Simulation summary

1. (100) C2Sm2Te surface (space group C2/c), slab: large: the study of adsorption in HSE06+D4 (starting from r2SCAN's structures) HSE06+D4 adsorption energy of hydrogen -0.23 eV
2. CuAu-ordered Ga2AsP (space group P-4m2), (112) surface: the study of adsorption in HSE06+D4 (starting from r2SCAN's structures) HSE06+D4 adsorption energy of hydrogen 0.41 eV
3. (011) pseudobrookite-type aluminium titanate surface: the study of adsorption in HSE06+D4 (starting from r2SCAN's structures) HSE06+D4 adsorption energy of hydrogen -0.169 eV
4. TaIr3Al2 (space group P4/mmm), (103) surface: the study of adsorption in HSE06+D4 (starting from r2SCAN's structures) HSE06+D4 adsorption energy of hydrogen -1.04 eV, HSE06+D4 adsorption energy of sulfur -3.40 eV, E_ads(H) − E_ads(S) (HSE06+D4) 2.36 eV